r²SCAN run on cubic SrTiO3 (Pm-3m) with W on 3.7% of the Ti sites (6.2×10²⁰ cm⁻³), periodic array of neutral dopants, at the undoped r2SCAN lattice, site symmetry m-3m (remark: not checked against measurements) finished: average W nearest-neighbor distance = 1.920 Å, distance of W from the ideal lattice position = 0.00 Å, mean radius R_1 of the replaced atom's first coordination shell in the dopant-free host = 1.953 Å